DFT results

compound & symmetry & theory & density of states within about 0.4 eV of the Fermi energy [states/eV per atom] \\
\hline
ZrHfCSb & P6$_3$mc & rMGGAC & 0.438 \\